First-principles data

| formula | symmetry | system | theory | remark | formation energy [eV per atom] |
|---|---|---|---|---|---|
| Al<sub>3</sub>As<sub>2</sub>In<sub>2</sub>P<sub>3</sub> | R3m | - | revPBE+D3(BJ) | doubtful: it includes the strain energy of another functional's geometry | -0.31 |
| C<sub>2</sub>SiSn | R3m | - | DFT-PBE | - | 0.40 |
| AlInGa2S6 | R3 | - | SCAN | doubtful: it includes the strain energy of another functional's geometry | -0.77 |
| Be2Cd4ZnHgSe8 | Cm | - | PW91 | doubtful: it includes the strain energy of another functional's geometry | -0.58 |
| β-ClNZr | - | sheet, layer count 1 | PBE+D3(BJ) | - | -1.92 |
| GaAl<sub>4</sub>Sb<sub>5</sub> (gallium aluminum antimonide) | R3m | - | MACE-MPA-0 (machine-learned potential) | - | -0.17 |
| intermetallic CoNiAl<sub>2</sub> | Pmc2<sub>1</sub> | - | PET-OMat-S (machine-learned potential) | - | -0.46 |
| SnSi<sub>3</sub> (tin silicide) | P-3m1 | - | DFT (LDA) | doubtful: it includes the strain energy of another functional's geometry | 0.15 |